Calculated properties

SiF adsorbed on Ru(0001); rev-vdW-DF2; closest Si(ads)–Ru(surf) contact: 2.36 Å; d_F–Si of the adsorbed species: 1.60 Å